transition-state theory on optB88-vdW//r²SCAN+rVV10 run on amorphous SiO2 with 4.1 OH per nm², reaction O-H* + AlMe2(OiPr) → O-AlMe2* + iPrOH (AlMe2(OiPr) = isopropoxodimethylaluminium), 1.45 nm² cell, gas at 10 Pa (remark: r2SCAN+rVV10 missed its lab check on sticking probabilities; an upper limit; no saddle was found; one patch of a glass that a learned potential made; the slab has a lower form) finished: log10 of the site-normalized net reaction rate in s⁻¹ at 150 °C, with competing channels neglected = 4.4, log10 of the site-normalized net reaction rate in s⁻¹ at 250 °C, with competing channels neglected = 4.3, log10 of the site-normalized net reaction rate in s⁻¹ at 350 °C, with competing channels neglected = 4.3, log10 of the site-normalized net reaction rate in s⁻¹ at 450 °C, with competing channels neglected = 4.3